DFT results

compound  symmetry  case  method  bandgap of the input band structure (HSE06 with spin-orbit coupling, negative if the bands overlap) [eV]
Cs₃Nb₂Cl₁₅  P321, no. 150  temperature: 300, bands: hse06, doping: 19  r2SCAN's bands fitted to HSE06's (with spin-orbit coupling)  2.41
NaNbTe₂  P6₃/mmc, no. 194  temperature: 600, bands: hse06, doping: 20  r2SCAN's bands fitted to HSE06's (with spin-orbit coupling)  0.78
In3AsTe3  R3m  temperature: 300, bands: hse06, doping: 19  r2SCAN's bands fitted to HSE06's (with spin-orbit coupling)  1.31
CsNbN2  Fd-3m  temperature: 600, bands: hse06, doping: 21  r2SCAN's bands fitted to HSE06's (with spin-orbit coupling)  2.58
Hf₂SnN₄  Fd3̄m, no. 227  temperature: 300, bands: hse06, doping: 19  r2SCAN's bands fitted to HSE06's (with spin-orbit coupling)  0.61
lead telluride  P6₃/mmc, no. 194  temperature: 600, bands: hse06, doping: 20  r2SCAN's bands fitted to HSE06's (with spin-orbit coupling)  0.15
Ti₃Se₂S₄  C2/m, no. 12  temperature: 600, bands: hse06, doping: 21  r2SCAN's bands fitted to HSE06's (with spin-orbit coupling)  0.38
K₃Ag₃As₂  R3̄m, no. 166  temperature: 600, bands: hse06, doping: 20  r2SCAN's bands fitted to HSE06's (with spin-orbit coupling)  1.57
Sr₂PdH₄  Pnma, no. 62  temperature: 600, bands: hse06, doping: 20  r2SCAN's bands fitted to HSE06's (with spin-orbit coupling)  2.52
KCuH₂  C2/c, no. 15  temperature: 600, bands: hse06, doping: 21  r2SCAN's bands fitted to HSE06's (with spin-orbit coupling)  2.51
Rb₂CaH₄  I4/mmm, no. 139  temperature: 600, bands: hse06, doping: 21  r2SCAN's bands fitted to HSE06's (with spin-orbit coupling)  4.42
Sr3NbON3  R3m  temperature: 600, bands: hse06, doping: 21  r2SCAN's bands fitted to HSE06's (with spin-orbit coupling)  2.48
Li2MgH4  Fd-3m  temperature: 600, bands: hse06, doping: 21  r2SCAN's bands fitted to HSE06's (with spin-orbit coupling)  4.94